Calculated properties

formula & case & functional & remark & result \\
\hline
gaseous Ti(NH2)(NMe2)2 & name: amidobis(dimethylamido)titanium & G0W0@ωB97X-D3(BJ)//ωB97X-D3(BJ) & not checked against measurements & BE of occupied level 19 (levels counted from the highest, degeneracies grouped) 26.9 eV \\
gaseous W(NtBu)2(NMe2) & name: bis(tert-butylimido)(dimethylamido)tungsten & G0W0@ωB97X-D3(BJ)//ωB97X-D3(BJ) & not checked against measurements & BE of occupied level 19 (levels counted from the highest, degeneracies grouped) 17.3 eV; BE of occupied level 20 (levels counted from the highest, degeneracies grouped) 17.6 eV; BE of occupied level 21 (levels counted from the highest, degeneracies grouped) 20.2 eV; BE of occupied level 22 (levels counted from the highest, degeneracies grouped) 22.1 eV; BE of occupied level 23 (levels counted from the highest, degeneracies grouped) 22.5 eV; BE of occupied level 24 (levels counted from the highest, degeneracies grouped) 22.9 eV \\
gaseous TaCl3(OiPr)2 & name: trichlorodiisopropoxotantalum & G0W0@ωB97X-D3(BJ)//ωB97X-D3(BJ) & not checked against measurements & BE of occupied level 19 (levels counted from the highest, degeneracies grouped) 16.1 eV; BE of occupied level 20 (levels counted from the highest, degeneracies grouped) 17.2 eV; BE of occupied level 21 (levels counted from the highest, degeneracies grouped) 20.0 eV; BE of occupied level 22 (levels counted from the highest, degeneracies grouped) 23.0 eV; BE of occupied level 23 (levels counted from the highest, degeneracies grouped) 23.7 eV; BE of occupied level 24 (levels counted from the highest, degeneracies grouped) 24.3 eV \\
gaseous MoCpCl2 & name: dichloro(cyclopentadienyl)molybdenum & G0W0@ωB97X-D3(BJ)//ωB97X-D3(BJ) & not checked against measurements & BE of occupied level 19 (levels counted from the highest, degeneracies grouped) 19.3 eV; BE of occupied level 20 (levels counted from the highest, degeneracies grouped) 23.5 eV; BE of occupied level 21 (levels counted from the highest, degeneracies grouped) 23.6 eV; BE of occupied level 22 (levels counted from the highest, degeneracies grouped) 23.7 eV; BE of occupied level 23 (levels counted from the highest, degeneracies grouped) 23.9 eV; BE of occupied level 24 (levels counted from the highest, degeneracies grouped) 28.3 eV \\
gaseous RhF2Cl & name: chlorodifluororhodium & G0W0@ωB97X-D3(BJ)//ωB97X-D3(BJ) & not checked against measurements & BE of occupied level 19 (levels counted from the highest, degeneracies grouped) 17.4 eV; BE of occupied level 20 (levels counted from the highest, degeneracies grouped) 17.6 eV; BE of occupied level 21 (levels counted from the highest, degeneracies grouped) 18.1 eV; BE of occupied level 22 (levels counted from the highest, degeneracies grouped) 25.3 eV; BE of occupied level 23 (levels counted from the highest, degeneracies grouped) 36.2 eV; BE of occupied level 24 (levels counted from the highest, degeneracies grouped) 36.8 eV \\
gaseous NiCl2(OMe2) & name: dichloro(dimethyl ether)nickel & G0W0@ωB97X-D3(BJ)//ωB97X-D3(BJ) & not checked against measurements & BE of occupied level 19 (levels counted from the highest, degeneracies grouped) 14.0 eV; BE of occupied level 20 (levels counted from the highest, degeneracies grouped) 14.6 eV; BE of occupied level 21 (levels counted from the highest, degeneracies grouped) 14.8 eV; BE of occupied level 22 (levels counted from the highest, degeneracies grouped) 14.9 eV; BE of occupied level 23 (levels counted from the highest, degeneracies grouped) 15.0 eV; BE of occupied level 24 (levels counted from the highest, degeneracies grouped) 15.1 eV \\
gaseous W(vinyl)Cl5 & name: pentachloro(vinyl)tungsten & G0W0@ωB97X-D3(BJ)//ωB97X-D3(BJ) & not checked against measurements & BE of occupied level 19 (levels counted from the highest, degeneracies grouped) 24.9 eV; BE of occupied level 20 (levels counted from the highest, degeneracies grouped) 25.2 eV; BE of occupied level 21 (levels counted from the highest, degeneracies grouped) 25.8 eV \\
gaseous Ru(allyl)Cl(CO) & name: (allyl)(carbonyl)chlororuthenium & G0W0@ωB97X-D3(BJ)//ωB97X-D3(BJ) & not checked against measurements & BE of occupied level 19 (levels counted from the highest, degeneracies grouped) 23.5 eV; BE of occupied level 20 (levels counted from the highest, degeneracies grouped) 26.2 eV; BE of occupied level 21 (levels counted from the highest, degeneracies grouped) 34.5 eV \\
gaseous GaMe(NiPr2) & name: (diisopropylamido)(methyl)gallium & G0W0@ωB97X-D3(BJ)//ωB97X-D3(BJ) & not checked against measurements & BE of occupied level 19 (levels counted from the highest, degeneracies grouped) 22.3 eV; BE of occupied level 20 (levels counted from the highest, degeneracies grouped) 22.8 eV; BE of occupied level 21 (levels counted from the highest, degeneracies grouped) 24.9 eV; BE of occupied level 22 (levels counted from the highest, degeneracies grouped) 24.9 eV; BE of occupied level 23 (levels counted from the highest, degeneracies grouped) 25.3 eV; BE of occupied level 24 (levels counted from the highest, degeneracies grouped) 25.4 eV \\
gaseous Ni(OMe) & name: methoxonickel & G0W0@ωB97X-D3(BJ)//ωB97X-D3(BJ) & not checked against measurements & BE of occupied level 19 (levels counted from the highest, degeneracies grouped) 29.1 eV \\
gaseous Co(allyl)(CO)3 & name: (allyl)tricarbonylcobalt & G0W0@ωB97X-D3(BJ)//ωB97X-D3(BJ) & not checked against measurements & BE of occupied level 19 (levels counted from the highest, degeneracies grouped) 25.5 eV; BE of occupied level 20 (levels counted from the highest, degeneracies grouped) 34.7 eV \\